Calculated properties

1. Zn$_2$PdAgTi$_8$ (I4/mmm, no. 139): TM mean density of states in a window of roughly ±0.4 eV centred on E$_F$ 0.726 states/eV per atom
2. Cs2NiRhS4 (P2/c), -3% uniaxial strain along [010]: r2SCAN mean density of states in a window of roughly ±0.4 eV centred on E$_F$ 0.298 states/eV per atom, spin polarisation near the Fermi level 93.21 %, highest spin magnetic moment among all atomic sites 0.960 μ_B, total energy per atom referenced to zero strain 6.479 meV atom⁻¹, σ$_{uniaxial}$ (tensile > 0) -3.010 GPa
3. Fe$_{17}$La$_2$ (R$\bar{3}$m, no. 166), +2% biaxial strain in the (0001) plane, other dimensions held: PBEsol (remark: doubtful: the average over energy may be far from the value at the Fermi level itself, and can even change the other way) mean density of states in a window of roughly ±0.4 eV centred on E$_F$ 1.331 states/eV per atom
4. Pt$_4$UB (P6/mmm, no. 191): LDA mean density of states in a window of roughly ±0.4 eV centred on E$_F$ 1.538 states/eV per atom, spin polarisation near the Fermi level 75.35 %, highest spin magnetic moment among all atomic sites 2.021 μ_B
5. TiHf$_3$C$_2$S$_2$ (P3m1, no. 156): PBEsol mean density of states in a window of roughly ±0.4 eV centred on E$_F$ 0.227 states/eV per atom
6. Pt$_9$MnHf$_2$ (I4/mmm, no. 139): r2SCAN (remark: not the ground state) mean density of states in a window of roughly ±0.4 eV centred on E$_F$ 0.500 states/eV per atom, spin polarisation near the Fermi level 6.66 %, highest spin magnetic moment among all atomic sites 4.345 μ_B
7. TiIrO4 (Cmmm): HSE06 mean density of states in a window of roughly ±0.4 eV centred on E$_F$ 0.256 states/eV per atom
8. Ag$_3$Au$_8$ (C2/m, no. 12), +3% biaxial strain in the (001) plane, other dimensions held: r2SCAN mean density of states in a window of roughly ±0.4 eV centred on E$_F$ 0.258 states/eV per atom, total energy per atom referenced to zero strain 25.55 meV atom⁻¹, avg. in-plane stress (+ = tension) 7.074 GPa
9. NiAg2Cu2Ir2 (P1), Cm order with 46% unlike pairs: HSE06 (remark: doubtful: the average over energy may be far from the value at the Fermi level itself, and can even change the other way) mean density of states in a window of roughly ±0.4 eV centred on E$_F$ 0.544 states/eV per atom
10. MoW$_2$NbTe$_8$ (P3m1, no. 156): LDA mean density of states in a window of roughly ±0.4 eV centred on E$_F$ 0.327 states/eV per atom
11. AuSnSb (P213), +2% biaxial strain in the (001) plane: HSE06 mean density of states in a window of roughly ±0.4 eV centred on E$_F$ 0.314 states/eV per atom
12. Mn3AuN (P-4m2), +3% biaxial strain in the (110) plane: OFR2 mean density of states in a window of roughly ±0.4 eV centred on E$_F$ 0.613 states/eV per atom, highest spin magnetic moment among all atomic sites 3.630 μ_B
13. Ag3AsO4 (P-43n), -2% biaxial strain in the (001) plane: PBEsol mean density of states in a window of roughly ±0.4 eV centred on E$_F$ 0.315 states/eV per atom, total energy per atom referenced to zero strain 3.161 meV atom⁻¹, avg. in-plane stress (+ = tension) -1.683 GPa
14. AuCuRu$_4$Sc$_6$ (I4/mmm, no. 139), +4.5% shear strain between [100] and [001]: LDA mean density of states in a window of roughly ±0.4 eV centred on E$_F$ 0.511 states/eV per atom
15. Ta$_5$Zr$_3$N$_6$ (C2/m, no. 12): r2SCAN+SOC mean density of states in a window of roughly ±0.4 eV centred on E$_F$ 0.416 states/eV per atom
16. InSnBi (Pnma): TM mean density of states in a window of roughly ±0.4 eV centred on E$_F$ 0.542 states/eV per atom